DFT results

PBEsol gives Ta2Al3Si (Fmmm) a volume of 19.9 A^3/atom.